We ran MACE-MPA-0 (machine-learned potential) on TiFe4Ir [F-43m] and found that its bulk modulus is 141 GPa.

We ran MACE-MPA-0 (machine-learned potential) on K₂ZrTaS₆ [Fm3̄m, no. 225] and found that its bulk modulus is 57 GPa.